formula, case, theory, remark, Ga-N bond distance [angstrom], Ga–N(ads) bond length [angstrom]
GaN(101̄0) slab with each top Ga terminated by a single NH₂ and each top N by a single H, "surface Ga atom (bonded to 3 N, and to N of the adsorbate; 1.8 Å below the adsorbate-free surface's top heavy atom) beside the adsorbed product of the step NH2* + N2H4 → NHNH2* + NH3, surface coverage 1.01 nm⁻²", r2SCAN+rVV10, the product may have lower forms, 1.95, 1.89